## SrCaC2O6 [No. 148]
DFT-PBEsol results
remark: doubtful: the cell and its end members may not have kept one structure
ΔE_mix vs. R-3c CaCO3 and R-3c SrCO3: -3.244 meV/atom